DFT results

rhombohedral Mg2O6SbV (#146) by DFT-r2SCAN → root-mean-square displacement of Mg along one axis at 298 K 0.071 angstrom, root-mean-square displacement of V along one axis at 298 K 0.057 angstrom, root-mean-square displacement of Sb along one axis at 298 K 0.051 angstrom, root-mean-square displacement of O along one axis at 298 K 0.070 angstrom
orthorhombic MgNiO4Sn (#74) by r2SCAN+U → root-mean-square displacement of Mg along one axis at 298 K 0.072 angstrom, root-mean-square displacement of Ni along one axis at 298 K 0.066 angstrom, root-mean-square displacement of Sn along one axis at 298 K 0.059 angstrom, root-mean-square displacement of O along one axis at 298 K 0.072 angstrom
rhombohedral Ba3CaO6Pd (#167) by DFT-r2SCAN → root-mean-square displacement of Ba along one axis at 298 K 0.080 angstrom, root-mean-square displacement of Ca along one axis at 298 K 0.074 angstrom, root-mean-square displacement of Pd along one axis at 298 K 0.059 angstrom, root-mean-square displacement of O along one axis at 298 K 0.086 angstrom
perovskite RbMnF3 (Pm-3m) by r2SCAN+U → root-mean-square displacement of Rb along one axis at 298 K 0.117 angstrom, root-mean-square displacement of Mn along one axis at 298 K 0.081 angstrom, root-mean-square displacement of F along one axis at 298 K 0.125 angstrom
hexagonal Mg7RuY3 (#194) by DFT-r2SCAN → root-mean-square displacement of Y along one axis at 298 K 0.097 angstrom, root-mean-square displacement of Mg along one axis at 298 K 0.122 angstrom, root-mean-square displacement of Ru along one axis at 298 K 0.093 angstrom
monoclinic FFeO3Se (#14) by r2SCAN+U → root-mean-square displacement of Fe along one axis at 298 K 0.082 angstrom, root-mean-square displacement of Se along one axis at 298 K 0.084 angstrom, root-mean-square displacement of O along one axis at 298 K 0.105 angstrom, root-mean-square displacement of F along one axis at 298 K 0.101 angstrom
orthorhombic ordered ZnSn0.5Ge0.5N2 (#31) by DFT-r2SCAN → root-mean-square displacement of Zn along one axis at 298 K 0.072 angstrom, root-mean-square displacement of Sn along one axis at 298 K 0.061 angstrom, root-mean-square displacement of Ge along one axis at 298 K 0.057 angstrom, root-mean-square displacement of N along one axis at 298 K 0.068 angstrom
orthorhombic Bi6Ca4O13 (#38) by DFT-r2SCAN → root-mean-square displacement of Ca along one axis at 298 K 0.090 angstrom, root-mean-square displacement of Bi along one axis at 298 K 0.087 angstrom, root-mean-square displacement of O along one axis at 298 K 0.114 angstrom
CaNbSbO6 (P-31c) by DFT-r2SCAN → root-mean-square displacement of Ca along one axis at 298 K 0.091 angstrom, root-mean-square displacement of Nb along one axis at 298 K 0.083 angstrom, root-mean-square displacement of Sb along one axis at 298 K 0.072 angstrom, root-mean-square displacement of O along one axis at 298 K 0.089 angstrom
rhombohedral Zn(NO3)2 (zinc nitrate) (#148) by DFT-r2SCAN → root-mean-square displacement of Zn along one axis at 298 K 0.111 angstrom, root-mean-square displacement of N along one axis at 298 K 0.104 angstrom, root-mean-square displacement of O along one axis at 298 K 0.127 angstrom
Sc2InS4 (Fd-3m) by DFT-r2SCAN → root-mean-square displacement of Sc along one axis at 298 K 0.103 angstrom, root-mean-square displacement of In along one axis at 298 K 0.103 angstrom, root-mean-square displacement of S along one axis at 298 K 0.102 angstrom
rhombohedral BiNi2O6Y (#146) by r2SCAN+U → root-mean-square displacement of Y along one axis at 298 K 0.072 angstrom, root-mean-square displacement of Bi along one axis at 298 K 0.059 angstrom, root-mean-square displacement of Ni along one axis at 298 K 0.069 angstrom, root-mean-square displacement of O along one axis at 298 K 0.078 angstrom
CaCN2 (R-3m) by DFT-r2SCAN → root-mean-square displacement of Ca along one axis at 298 K 0.098 angstrom, root-mean-square displacement of C along one axis at 298 K 0.095 angstrom, root-mean-square displacement of N along one axis at 298 K 0.110 angstrom
monoclinic GaP3O9 (gallium metaphosphate) (#14) by DFT-r2SCAN → root-mean-square displacement of Ga along one axis at 298 K 0.074 angstrom, root-mean-square displacement of P along one axis at 298 K 0.079 angstrom, root-mean-square displacement of O along one axis at 298 K 0.108 angstrom
PbVO3 (P4mm) by r2SCAN+U → root-mean-square displacement of Pb along one axis at 298 K 0.084 angstrom, root-mean-square displacement of V along one axis at 298 K 0.071 angstrom, root-mean-square displacement of O along one axis at 298 K 0.095 angstrom
rhombohedral B6Ni12Sr (#166) by DFT-r2SCAN → root-mean-square displacement of Sr along one axis at 298 K 0.077 angstrom, root-mean-square displacement of Ni along one axis at 298 K 0.064 angstrom, root-mean-square displacement of B along one axis at 298 K 0.077 angstrom
GaTe (R3m) by r2SCAN+rVV10 → root-mean-square displacement of Ga along one axis at 298 K 0.119 angstrom, root-mean-square displacement of Te along one axis at 298 K 0.113 angstrom
orthorhombic BaGd2O5Zn (#62) by DFT-r2SCAN → root-mean-square displacement of Ba along one axis at 298 K 0.092 angstrom, root-mean-square displacement of Gd along one axis at 298 K 0.064 angstrom, root-mean-square displacement of Zn along one axis at 298 K 0.075 angstrom, root-mean-square displacement of O along one axis at 298 K 0.089 angstrom
monoclinic Gd2Si2O7 (gadolinium pyrosilicate) (#12) by DFT-r2SCAN → root-mean-square displacement of Gd along one axis at 298 K 0.074 angstrom, root-mean-square displacement of Si along one axis at 298 K 0.069 angstrom, root-mean-square displacement of O along one axis at 298 K 0.097 angstrom
BaGd2O4 (Fd-3m) by DFT-r2SCAN → root-mean-square displacement of Ba along one axis at 298 K 0.088 angstrom, root-mean-square displacement of Gd along one axis at 298 K 0.076 angstrom, root-mean-square displacement of O along one axis at 298 K 0.091 angstrom
tetragonal BiAsO4 (bismuth arsenate) (#88) by DFT-r2SCAN → root-mean-square displacement of Bi along one axis at 298 K 0.091 angstrom, root-mean-square displacement of As along one axis at 298 K 0.067 angstrom, root-mean-square displacement of O along one axis at 298 K 0.091 angstrom
SrCaZnSbP (Cmc21) by r2SCAN+rVV10 → root-mean-square displacement of Sr along one axis at 298 K 0.103 angstrom, root-mean-square displacement of Ca along one axis at 298 K 0.118 angstrom, root-mean-square displacement of Zn along one axis at 298 K 0.118 angstrom, root-mean-square displacement of Sb along one axis at 298 K 0.099 angstrom, root-mean-square displacement of P along one axis at 298 K 0.095 angstrom
rhombohedral InSbSe2 (#166) by r2SCAN+rVV10 → root-mean-square displacement of In along one axis at 298 K 0.130 angstrom, root-mean-square displacement of Sb along one axis at 298 K 0.135 angstrom, root-mean-square displacement of Se along one axis at 298 K 0.109 angstrom
CeScO3 (Pnma) by r2SCAN+U → root-mean-square displacement of Ce along one axis at 298 K 0.076 angstrom, root-mean-square displacement of Sc along one axis at 298 K 0.063 angstrom, root-mean-square displacement of O along one axis at 298 K 0.086 angstrom